DFT results

[LDA] Tl3Ag3Te4Se2 (No. 12) (remark: doubtful: it includes the strain energy of another functional's geometry): mixing energy relative to AgTlSe2 and AgTlTe2 in the R-3m structure = 5.806 meV/atom